{"compound": "Al4N3P", "space_group": "Pm, no. 6", "method": "HSE06", "remark": "without LO-TO splitting", "highest phonon wavenumber at q = 0 (without LO–TO splitting) [cm-1]": 734}
{"compound": "Au2Ga2Se3Te", "space_group": "C2, no. 5", "method": "rev-vdW-DF2", "remark": "without LO-TO splitting", "highest phonon wavenumber at q = 0 (without LO–TO splitting) [cm-1]": 237}